Simulation summary

Ti3V3MoCo [Fmm2] / DFT-HSE06 (remark: doubtful: it includes the strain energy of another functional's geometry) / energy relative to the R-3 order 8.782 meV/atom
WTeO6 [P-3] / SCAN (remark: doubtful: it includes the strain energy of another functional's geometry) / energy relative to the R-3 order -2.602 meV/atom